Calculated properties

oxygen vacancy (V_O) in the vicinity of the β-Ga2O3(-201)/amorphous SiO2 interface, 1.2 Å into the β-Ga2O3 from interface 2, total charge +1, reaction: H in the O vacancy → the vacancy + H on a nearby anion by DFT (r2SCAN) (remark: one path at one site in one model; may include a change elsewhere in the stack; only H's modes are counted; not checked against measurements) -> ZPE correction to E_a,fwd with ordinary hydrogen (protium) -0.078 eV, zero-point vibrational energy (ZPVE) correction to the forward barrier height, deuterium case -0.055 eV, zero-point correction to the reverse barrier with hydrogen -0.140 eV, zero-point vibrational energy correction to the reverse activation barrier, deuterium isotope -0.099 eV, zero-point energy correction to the reaction energy, with hydrogen 0.062 eV, reaction-energy shift from zero-point motion for ²H 0.044 eV
hydroxylated α-Al2O3(0001), with 15.3 bridging OH per nm², band of the skeletal bend at CH bonded to two C (mixed with the skeletal bend at C bonded to two C and Si; the 4th highest in wavenumber of 4 such; one mode per cell) at the reacting site after the step O-H* + SiPh(OMe)3 → O-SiPh(OMe)2* + MeOH, 1.4 nm² cell by r2SCAN+rVV10 (remark: such values missed their lab check in r2SCAN+rVV10; the product may have lower forms) -> harm. freq. 406 1/cm, harmonic frequency with H replaced by D 352 1/cm
WO3 (amorphous), reaction W-O + HF → W-F + H-O of one molecule with one W-O bond, at one 1.93 Å bond picked as typical, with the attacked W bonded to 6 O, and the leaving O to 2 W at an angle of 109° to the bond by transition-state theory on r2SCAN+rVV10 (remark: not checked against measurements; a learned potential made the glass; its cells are open ones, with large voids; may be several orders of magnitude too high; the search is unsure in glasses with a metal; the attacked bond doesn't fully break; no tunnelling or back reaction) -> log10(k/s⁻¹) at 25 °C, with the molecule already next to the bond -1.0, log10 of the rate in s⁻¹, normalized per bond, at the equilibrium gas loading for 1 bar and 25 °C -1.0
HfO2 in Pca21, Si on Hf's site next to a vacancy of O, charge +2, at a 3-fold site of O, C1 symmetry, local vibrational mode: the highest of 2, mainly a stretch of O-Si by DFT (r2SCAN) (remark: its lab check passed, but had no case like this; the structure may be metastable in r2SCAN) -> harm. freq. 839 1/cm, harmonic LVM frequency ω with ³⁰Si instead of ²⁸Si as the defect Si atom 831 1/cm, harmonic LVM frequency with one ¹⁶O located 1.67 Å from the defect Si replaced by ¹⁸O 817 1/cm
hexagonal La2O3 in P-3m1, interstitial Ca, in the lowest form on its migration path by hybrid DFT (HSE06) (remark: not checked against measurements) -> lowest principal elastic dipole moment at charge +2 and E_F = E_v (positive sign: defect expands the lattice) 9.5 eV, intermediate principal component of the defect elastic dipole in charge state +2, Fermi energy at the valence-band maximum, positive for a defect that expands the host 9.5 eV, most positive principal value of the elastic dipole tensor for charge state +2, Fermi level pinned at the VBM (positive for an expansive defect) 12.9 eV
overlayer of CN on Al-terminated NiAl(100), 1.0 nm² cell by rev-vdW-DF2 -> Φ at 9.0 adsorbates per nm² 7.78 eV, Bader net charge per adsorbed species (mean) at 9.0/nm² -0.89 e
amorphous In-Ga oxide (In:Ga = 1:1), O atom (neighbours Ga at 1.85 Å (which has 5 O), In at 2.19 Å (3 O), In at 2.27 Å (5 O), In at 2.33 Å (6 O); 2.75 Å from the defect) at an O vacancy holding one H (charge +1; as H on metal; the missing O was bonded to 3 In and 1 Ga; nearest metals In at 2.5 Å, In at 2.5 Å, In at 2.7 Å, Ga at 2.7 Å and In at 3.0 Å) by LAK on r2SCAN geometries (remark: such values missed their lab check; a learned potential made the glass; includes a lasting rearrangement of the glass) -> C_Q (e²qQ/h) of ¹⁷O 2.19 MHz, quadrupolar asymmetry 0.82
gas-phase proton-transfer reaction TiCl4 + PH3 → Ti(PH2)Cl3 + HCl by ωB97X-D3(BJ) -> internuclear separation of the reacting Ti–Cl bond in the first reactant 2.16 angstrom, Mayer bond order (MBO) of the reactive Ti–Cl bond in the first reactant 1.20, Hirshfeld partial charge on the Ti atom of the first reactant 0.42 e, length of the reacting H–P bond in the second reactant 1.42 angstrom, Mayer bond order of the second reactant's reacting hydrogen–phosphorus bond 0.98
h-BN in P63/mmc, B on N's site next to interstitial H, at the measured lattice, charge 0, Cs symmetry by DFT-PBEsol -> minimum H-B bond distance at the defect site 1.250 angstrom
amorphous multicomponent oxide with In, Ga and Zn cations in a mole ratio of 1:4:1, Zn atom (neighbours O at 1.92, 1.95 and 2.03 Å; nearest metal Ga at 2.56 Å; 2.07 Å from the defect) at an O vacancy with one H 3.7 Å away (charge 0; as H on metal; the missing O was bonded to 3 Ga; the metals nearest to the vacant site are Ga at 1.5 Å, Zn at 2.1 Å, Ga at 2.6 Å, Ga at 3.1 Å and In at 4.0 Å) by HSE06 on r2SCAN geometries (remark: not checked against measurements; a learned potential made the glass; the isotropic part lacks core polarization; this form is never the stable one in HSE06) -> zinc-67 isotropic hyperfine constant 259 MHz, principal ⁶⁷Zn hyperfine coupling constant of smallest magnitude 243 MHz, ⁶⁷Zn HFC tensor principal value of intermediate magnitude 248 MHz, principal ⁶⁷Zn hyperfine coupling constant of largest magnitude 286 MHz
SiHCl3* → SiHCl2* + Cl* on Ni/Si-terminated NiSi(111) with 0.6 iPr-dad per nm², 1.54 nm² cell, iPr-dad: 1,4-diisopropyl-1,4-diazabutadiene by harmonic transition-state theory on rev-vdW-DF2 (remark: this method missed its lab check on clean surfaces' barriers; the path may rise further; any barrier to entering the layer is left out; only an estimate, as no saddle converged) -> log10(reaction probability per collision from the gas) at 300 °C, site blocking by the layer ignored -2.1
orthorhombic SnAg3 in Pmmn, brittle cleavage parallel to the (001) crystallographic plane, D0a structure, axes b < c < a, cut between atomic planes 1.75 Å apart, with Ag and Sn outermost on both sides by DFT (r2SCAN) -> areal density of broken bonds 41.3 per nm², elastic stiffness C′_33 (x′_3 along the plane normal) 119 GPa